DFT results

When SmAg2Zn in C2/c, #15 is calculated with PBEsol, the shortest Ag nearest-neighbor distance is 2.628 Å.

We ran r²SCAN on AgCu$_8$ in C2/m and found that its shortest Ag nearest-neighbor distance is 2.620 Å.